Calculated properties

We ran DFT-r2SCAN on Zn3Rh2GeO8 in C2/m, no. 12 and found that its D_calc is 6.66 g/cm^3, its energy above the convex hull of competing phases is 0 meV per atom and its atomisation energy per atom is 4.44 eV atom⁻¹.
We ran r²SCAN+rVV10 on Rh2O3(III)-type diindium trioxide and found that its D_calc is 7.42 g/cm^3, its energy above the convex hull of competing phases is 24 meV per atom and its atomisation energy per atom is 4.65 eV atom⁻¹. In the lab, In2O3 (Ia-3) shows a cohesive energy of 4.46 eV per atom (heats of formation). In the lab, In2O3 (phase not stated) shows a density of 7.179 g/cm³ (cubic).
When ReCoOs2 in Cmcm, no. 63 is calculated with DFT-r2SCAN, the D_calc is 19.72 g/cm^3, the energy above the convex hull of competing phases is 74 meV per atom, the atomisation energy per atom is 7.12 eV atom⁻¹ and the N(EF) is 0.56 per eV per atom.
When Ru8Te13S3 in R3 is calculated with r²SCAN+rVV10, the D_calc is 8.55 g/cm^3, the energy above the convex hull of competing phases is 76 meV per atom and the atomisation energy per atom is 4.37 eV atom⁻¹.
We ran r²SCAN+rVV10 on Bi2Cu4Sb2O4S5 in I4/mmm, no. 139 and found that its D_calc is 6.84 g/cm^3, its energy above the convex hull of competing phases is 110 meV per atom, its atomisation energy per atom is 3.85 eV atom⁻¹ and its N(EF) is 0.32 per eV per atom.
We ran DFT-r2SCAN on Ag7Nb8O24 in R3, no. 146 and found that its D_calc is 6.44 g/cm^3, its energy above the convex hull of competing phases is 35 meV per atom, its atomisation energy per atom is 5.69 eV atom⁻¹ and its N(EF) is 0.46 per eV per atom.
We ran r²SCAN+rVV10 on ordered In0.5Ga0.5S in R3m, no. 160 and found that its D_calc is 4.33 g/cm^3, its energy above the convex hull of competing phases is 44 meV per atom and its atomisation energy per atom is 3.65 eV atom⁻¹.
We ran r²SCAN+rVV10 on CdZn3Ga4Sb4Te4 in Cm, no. 8 and found that its D_calc is 5.66 g/cm^3, its energy above the convex hull of competing phases is 29 meV per atom and its atomisation energy per atom is 2.82 eV atom⁻¹.
When Mg38GeO40 in Cmmm, no. 65 is calculated with DFT-HSE06, the D_calc is 3.67 g/cm^3 and the energy above the convex hull of competing phases is 20 meV per atom.
When silver(III) fluoride in P6122, no. 178 is calculated with DFT-r2SCAN, the D_calc is 4.85 g/cm^3, the energy above the convex hull of competing phases is -32 meV per atom and the atomisation energy per atom is 2.53 eV atom⁻¹.
We ran DFT-r2SCAN on Ni7GeN in Pmma and found that its D_calc is 8.60 g/cm^3, its energy above the convex hull of competing phases is 94 meV per atom, its atomisation energy per atom is 4.60 eV atom⁻¹ and its N(EF) is 0.73 per eV per atom.
When thallic arsenate in Cmcm, no. 63 is calculated with r²SCAN+rVV10, the D_calc is 6.93 g/cm^3, the energy above the convex hull of competing phases is 25 meV per atom and the atomisation energy per atom is 3.93 eV atom⁻¹.
We ran DFT-r2SCAN on Ba4Ir9O27 in P-3m1, no. 164 and found that its D_calc is 7.36 g/cm^3, its energy above the convex hull of competing phases is 37 meV per atom, its atomisation energy per atom is 5.05 eV atom⁻¹ and its N(EF) is 0.30 per eV per atom.
We ran DFT-r2SCAN on Sc2WO6 in P-31m and found that its D_calc is 6.05 g/cm^3, its energy above the convex hull of competing phases is 112 meV per atom and its atomisation energy per atom is 6.77 eV atom⁻¹.
When Sc2CuS in Cmcm is calculated with r²SCAN+rVV10, the D_calc is 4.38 g/cm^3, the energy above the convex hull of competing phases is 1 meV per atom, the atomisation energy per atom is 5.12 eV atom⁻¹ and the N(EF) is 0.49 per eV per atom.
When TaNiB in Cmcm, no. 63 is calculated with DFT-PBEsol, the D_calc is 12.75 g/cm^3, the energy above the convex hull of competing phases is 28 meV per atom and the N(EF) is 0.35 per eV per atom.